DFT-r2SCAN run on monoclinic ZnH2Se2O8 (P2_1/c) finished: isochoric specific heat at 298 K = 0.597 J/(g K)